DFT results

When the reaction AlMe2(OiPr) → AlMe(OiPr)* + Me* (dissociative adsorption) on clean buckled-dimer Si(100)-p(2×2) (1.18 nm² cell) is calculated with RPBE//r2SCAN+rVV10 (remark: not checked against measurements), the adsorption energy before reaction (negative if bound) is -1.46 eV, the energy of reaction, from isolated reactants to product is -1.75 eV and the ΔE_rxn from the separated reactants to the product, at the most favourable site found is -1.89 eV.

When the reaction O-H* + SiH3(NiPr2) → O-SiH3* + HNiPr2 (first ligand exchange) on α-cristobalite SiO₂(101) surface with a single-silanol density of 4.9 nm⁻² (1.63 nm² cell) is calculated with HSE06-D3(BJ)//r2SCAN+rVV10 (remark: not checked against measurements), the adsorption energy before reaction (negative if bound) is -0.85 eV, the reaction energy from separated reactants to separated products is -0.78 eV, the ΔE_rxn from the separated reactants to the adsorbed products, prior to desorption is -1.22 eV and the product desorption energy is 0.44 eV.

We ran HSE06-D3(BJ)//r2SCAN+rVV10 on the etch step (*N)2(*NH)SiF + HF(g) → (*N)(*NH)SiF2 + *NH (HF breaking the Si-N back bond (to *N)) on β-Si3N4(0001) with 6.0 OH and 6.0 NH per nm² (1.50 nm² cell) (remark: not checked against measurements; the surface is metastable, as it has a lower form) and found that its reactant adsorption energy (negative if bound) is -0.48 eV, its ΔE_rxn from isolated reactants to product is 0.27 eV and its reaction energy ΔE at the best site identified (product minus isolated reactants) is -0.10 eV.

We ran HSE06-D3(BJ)//r2SCAN+rVV10 on the reaction O-H* + HfCl4 → O-HfCl3* + HCl (first ligand exchange) on hydroxylated α-Al2O3(0001), with 5.1 terminal OH and 5.1 bridging OH per nm² (1.37 nm² cell) (remark: not checked against measurements; includes a rearrangement of the surface; other bonds change too) and found that its reactant adsorption energy (negative if bound) is -2.13 eV.

When the etch step COF2(g) → COF (on 1 O) + F (on 1 Ti) (COF2 breaking its C-F bond) on adsorbate-free rutile-type TiO₂(110) (1.15 nm² cell) is calculated with RPBE//r2SCAN+rVV10 (remark: not checked against measurements; sensitive to the slab's thickness), the adsorption energy before reaction (negative if bound) is 0.03 eV and the reaction energy referenced to the separated reactants is -0.92 eV.

We ran HSE06-D3(BJ)//r2SCAN+rVV10 on the reaction SiH4(g) → SiH3* + H* (dissociative adsorption) at two neighbouring top atoms (bare C and bare C) on otherwise H-passivated 4H-SiC(000-1) (0.98 nm² cell) (remark: not checked against measurements) and found that its adsorption energy before reaction (negative if bound) is -0.37 eV and its energy of reaction, from isolated reactants to product is -4.70 eV.

We ran HSE06-D3(BJ)//r2SCAN+rVV10 on the reaction AsH3(g) + Cl* → AsH2* + HCl(g) (exchange with a surface group; the two bonds swap partners) at a surface Ge atom on Ge(111):Cl (1.25 nm² cell) (remark: not checked against measurements) and found that its adsorption energy before reaction (negative if bound) is -0.16 eV, its reaction energy from separated reactants to separated products is -0.24 eV, its ΔE_rxn from the separated reactants to the adsorbed products, prior to desorption is -0.42 eV and its product desorption energy is 0.18 eV.

We ran rev-vdW-DF2//r2SCAN+rVV10 on the reaction Ge2H6(g) → GeH3* + GeH3* (dissociative adsorption; GeH3 goes to the Ge atom and GeH3 to the Si atom) at neighbouring atoms of two dimers in one row (bare Si and bare Ge) on otherwise H-passivated Si(001)-2×1 surface (2.36 nm² cell) (remark: not checked against measurements) and found that its adsorption energy before reaction (negative if bound) is -0.72 eV and its energy of reaction, from isolated reactants to product is -2.51 eV.

We ran r2SCAN+rVV10 on the reaction O-H* + InMe3 → O-InMe2* + CH4 (first ligand exchange) on hydroxylated monoclinic HfO2(001), with 7.6 bridging OH per nm² (1.06 nm² cell) (remark: not checked against measurements) and found that its reactant adsorption energy (negative if bound) is -1.20 eV, its reaction energy from separated reactants to separated products is -2.20 eV, its energy of the adsorbed products relative to the separated reactants, prior to desorption is -2.46 eV and its gaseous product desorption energy is 0.27 eV.

We ran rev-vdW-DF2//r2SCAN+rVV10 on the ligand transfer F* + BCl3 → Cl* + BFCl2, which hands Cl to a top Zn atom (originally bonded to 4 F and 1 O) on fluorinated wurtzite ZnO(10-10) with 11.9 F/nm² (1.34 nm² cell) (remark: not checked against measurements; the surface is metastable, as it has a lower form) and found that its adsorption energy before reaction (negative if bound) is -0.86 eV, its reaction energy from the separated reactants to the separated products is -1.08 eV, its ΔE_rxn (separated reactants → adsorbed products, before desorption) is -1.36 eV and its E_des of the gaseous product is 0.28 eV.